First-principles data

Task: estimate the r2SCAN+rVV10 result for a substitutional Sn impurity at the Sb site (Sn<sub>Sb</sub>) in a sheet of ScSbSeTe<sub>2</sub> (1/7 substitution) (remark: doubtful: it includes the strain energy of another functional's geometry).
Answer: substitutional energy -0.4 eV